Computed values

Crystal; System; Theory; Remark; Result
HfO2(-111) (monoclinic, chlorinated, terminal Cl 2.3/nm², bridging Cl 6.9/nm²); reaction Cl* + Hf(NEtMe)4 → NEtMe* + HfCl(NEtMe)3 (Hf(NEtMe)4 = tetrakis(ethylmethylamido)hafnium), 1.31 nm² cell, gas at 10 Pa; transition-state theory on optB88-vdW//r²SCAN+rVV10; "r2SCAN+rVV10 missed its lab check on sticking probabilities; includes the strain of a crowded layer"; "Arrhenius parameter E_a for the rate constant from the adsorbed state at 250 °C 1.52 eV; decadic logarithm of the rate coefficient in s⁻¹ for reaction out of the adsorbed state at 250 °C -5.1; base-10 logarithm of the reverse rate coefficient in s⁻¹ at 250 °C -4.0; log10 of the probability of reaction per gas-surface collision at 250 °C -15.2"
clean TiN(100) surface; "reaction MoO2Cl2 → MoO2Cl2* (between the inhibitors) at a full inhibitor layer of 2,2,6,6-tetramethyl-3,5-heptanedione (enol) (bound by Hthd → C11H19O2* + ½ H2; 1.7 per nm²), 1.78 nm² cell, gas at 10 Pa"; transition-state theory on rev-vdW-DF2//r²SCAN+rVV10; "not checked against measurements; from a constrained structure, not a true saddle; its electronic state is in doubt; the adsorbed precursor is ionized, so this holds only at about one per cell; the top may be a constrained point on the way into the layer; with estimated vibrations"; "log10 of the net rate per site in s⁻¹ at 250 °C, ignoring competing reactions 4.2; log10 of the net rate per site in s⁻¹ at 400 °C, ignoring competing reactions 3.9; log10 of the net rate per site in s⁻¹ at 550 °C, ignoring competing reactions 3.4"
clean (100) facet of Cu; "reaction [C6H6N]* + Ru(EtCp)2 → EtCp* + [C6H6N]Ru(EtCp) (Ru(EtCp)2 = bis(ethylcyclopentadienyl)ruthenium) at a full inhibitor layer of aniline (bound by aniline → C6H6N* + ½ H2; 3.9 per nm²), 1.01 nm² cell, gas at 10 Pa"; transition-state theory on optB88-vdW//r²SCAN+rVV10; "not checked against measurements; a higher saddle may lie on the way; a surface atom is drawn up, over an unknown barrier; an inhibitor lifts off the surface, over an unknown barrier; crowded by its periodic images; from a constrained structure, not a true saddle; the true top may be higher; with estimated vibrations"; "log10 of the net rate per site in s⁻¹ at 150 °C, ignoring competing reactions -34.4; log10 of the net rate per site in s⁻¹ at 250 °C, ignoring competing reactions -28.0; log10 of the net rate per site in s⁻¹ at 350 °C, ignoring competing reactions -23.6"
clean (110) facet of Mo; "reaction MoF6 → MoF5* + F* at a full inhibitor layer of acetic acid (bound by AcOH → C2H3O* + O* + ½ H2; 3.9 per nm²), 1.54 nm² cell, gas at 10 Pa"; transition-state theory on rev-vdW-DF2//r²SCAN+rVV10; "not checked against measurements; from a constrained structure, not a true saddle; other bonds change too; the adsorbed precursor is ionized, so this holds only at about one per cell; the product can fall back, so it assumes a further step that takes 1 s; with estimated vibrations"; "log10 of the net rate per site in s⁻¹ at 250 °C, ignoring competing reactions 1.2; log10 of the net rate per site in s⁻¹ at 400 °C, ignoring competing reactions -1.9; log10 of the net rate per site in s⁻¹ at 550 °C, ignoring competing reactions -3.7"